First-principles data

| crystal | symmetry | method | electronic density of states near the Fermi level (within about 0.2 eV) [states/eV per atom] |
|---|---|---|---|
| R8 Sn | R-3 | revPBE+D3(BJ) | 0.200 |